DFT results

1. a-InGaZnO₄ (cooling rate 270 K/ps), O atom (bonded to 3 In and 1 Zn; 3.61 Å from the defect) at interstitial H (charge +1; as a hydroxyl; nearest metals Zn at 2.5 Å, Ga at 2.6 Å, In at 2.6 Å, Zn at 2.9 Å and In at 3.1 Å): r2SCAN (remark: such values missed their lab check; a learned potential made the glass) ¹⁷O C_Q 1.45 MHz, EFG tensor asymmetry 0.52